First-principles data

When the band of the O-H stretch of hydrogen-bonded OH bonded to Si (the lower in wavenumber of 2 such; one mode per cell) at the reacting site after the step O-H* + SiMe3(OMe) → O-SiMe2(OMe)* + CH4 on α-cristobalite SiO2(101) with 4.9 single silanols per nm² (1.6 nm² cell) is calculated with GGA-PBEsol (remark: such values missed their lab check in r2SCAN+rVV10; the product may have lower forms), the harmonic vibrational wavenumber ν̃ is 3206 cm⁻¹.